crystal	case	functional	remark	result
Si0.5Ge0.5(100)-(2×1), with one H on each dimer atom	Cl atom (in Cl2Si; bonded to Si; one of 2 alike) of reacted SiCl2 (inserted into a surface Ge-Si bond), coverage 0.82 per nm²	r2SCAN on r2SCAN+rVV10 geometries	one random arrangement of the alloy; other products may be lower	ground-state partial charge on Cl from Bader analysis -0.75 e; atoms-in-molecules (AIM) charge on Cl with the core vacancy present and its charge counted -0.02 e; screening electrons gained by the adsorbate with the core hole (Bader count, which overstates charge transfer) 0.61
amorphous oxide of In and Ga in the atomic ratio 1:1	In atom (bonded to 7 O at 2.12 to 2.56 Å), defect-free quenched configuration #1	HSE06 on r2SCAN geometries	such values missed their lab check, which had only other elements; a learned potential made the glass	QCC C_Q for In-115 116 MHz